| Compound | Symmetry | Method | G [GPa] | E-modulus [GPa] |
|---|---|---|---|---|
| LuTiO3 | Cc, monoclinic | r2SCAN+U | 68 | 180 |
| RbAgPdSe2 | P21/m, monoclinic | r2SCAN+rVV10 | 15 | 40 |